Simulation summary

GGA-PBEsol predicts that wurtzite GeC in P63mc has a volume of 11.9 Å³/atom. SevenNet-l3i5 (machine-learned potential) predicts that CsCN (cesium cyanide) in R3m, #160 has a volume of 26.1 Å³/atom. r²SCAN+SOC gives YAgSi in P63/mmc a volume of 20.7 Å³/atom. MACE-MPA-0 (machine-learned potential) predicts that Mn2Cu5Ni5 in Pmm2, #25 (superlattice with a 1 + 1 repeat) (remark: not the ground state) has a volume of 11.8 Å³/atom. HSE gives BaSrMgZnN in Pmmm, #47 (superlattice with a 3 + 3 repeat) a volume of 26.1 Å³/atom. MACE-MPA-0 (machine-learned potential) gives Mg2LiY in P4/mmm (4 + 4 superlattice) a volume of 24.3 Å³/atom. PET-OMat-S (machine-learned potential) predicts that SiTe2 (silicon ditelluride) in Pa-3, #205 has a volume of 27.0 Å³/atom. HISS gives AgAuCu2Co2Sn2 in Pmmm (2 + 2 superlattice) (remark: doubtful: the cell isn't fully relaxed) a volume of 16.0 Å³/atom. GAM gives VCoSiGe in P21/m (2 + 2 superlattice) a volume of 12.1 Å³/atom. r²SCAN predicts that AlInB4 in Pmmm, #47 (superlattice with a 1 + 1 repeat) has a volume of 10.1 Å³/atom. PET-MAD-S 1.6 (machine-learned potential) predicts that Pb3S2I2 in C2/m has a volume of 35.8 Å³/atom. r²SCAN gives HfRu2Cu in P4/mmm a volume of 14.6 Å³/atom.